Computed values

Calculations on tetragonal hafnium manganese antimonide (HfMnSb) in P4/nmm with r2SCAN yield a density of 10.55 g/cm³, a mean distance to the nearest neighbour of 2.646 Å, a lattice constant a of 4.234 Å, a lattice constant c of 6.236 Å and a mean distance from the Hf site to its 4 nearest neighbours of 2.667 Å.